DFT results

ordered Ga₀.₁₂₅Al₀.₈₇₅N (Cm), boron at an interstitial site (Bᵢ), ordered alloy, under the most favorable growth conditions for the defect, Δμ_B = -1.45 eV relative to the elemental phase by r2SCAN with HSE06 band edges (remark: a lower state may be missing; not checked against measurements) -> defect formation energy ΔH_D,q (q = +2, E_F = E_V) 1.09 eV, defect formation energy ΔH_D,q (q = +1, E_F = E_V) 4.02 eV, defect formation energy ΔH_D,q (q = 0, E_F = E_V) 7.54 eV, defect formation energy ΔH_D,q (q = -1, E_F = E_V) 11.62 eV, defect formation energy ΔH_D,q (q = -2, E_F = E_V) 16.93 eV, formation energy for E_F in the middle of the band gap 6.32 eV
post-reaction complex for the gas-phase ligand metathesis TaI₅ + Al(CH₃)₃ → Ta(CH₃)I₄ + Al(CH₃)₂I, spin singlet by ωB97X-D3(BJ) -> Ta–I distance (bond broken in the reaction) 2.88 Å, MBO(Ta–I) for the bond broken during the reaction 0.72, Al–C distance (bond broken in the reaction) 3.93 Å, MBO(Al–C) for the bond broken during the reaction 0.00, r(Ta–C) for the bond made in the reaction 2.17 Å, Mayer bond order of the Ta–C bond formed in the reaction 1.14